Task: estimate the r2SCAN+rVV10 on rescaled r2SCAN geometries result for the point defect H_i in CoSi2 (Fm-3m, #225) (H2 partial pressure of 1 bar, provided no compound precipitates) (remark: not checked against measurements).
Answer: log10 of the hydrogen solubility (atoms per host atom) at 100 °C -15.1, log10 of the hydrogen solubility (atoms per host atom) at 400 °C -9.7 and log10 of the hydrogen solubility (atoms per host atom) at 800 °C -7.1